Simulation summary

Compound	Symmetry	Theory	Calculated smallest direct gap [eV]
InAl3N4	P3m1	PBE0@PBE	3.004